DFT results

We ran DFT (r2SCAN) on RuBa3P3 [P4/nmm] and found that its volume is 31.4 Å^3/atom.

We ran DFT (r2SCAN) on ZnCr2Ge [I4/mmm] and found that its maximum on-site magnetic moment is 3.05 μ_B, its μ_0M_s is 0.00 T and its spin polarization ratio at the Fermi energy (absolute value) is 0.00 %.

When NiN2O2F4 [Pnnm] is calculated with spin-polarised G0W0 from HSE06 (with r2SCAN+U's spin-orbit coupling added), the conduction band edge spin splitting (HSE06+G0W0 with SOC) is 0.04 eV, the G0W0(HSE06) quasiparticle gap including SOC is 3.73 eV and the energy of the lowest unoccupied d state above the CBM (G0W0 on HSE06, with SOC) is 4.39 eV.

When the (112) surface of Fe2GeO5 [Pbam] is calculated with DFT (r2SCAN) (remark: may be polar), the specific surface energy is 1.14 J m-2.